Simulation summary

WTe2MoO12 in P4/mmm, no. 123 by MACE-MPA-0 (machine-learned potential) (remark: doubtful: the cell and its end members may not have kept one structure) -> formation energy referenced to the P4/mmm phases of W3MoO12 and Te3MoO12 -32.58 meV/atom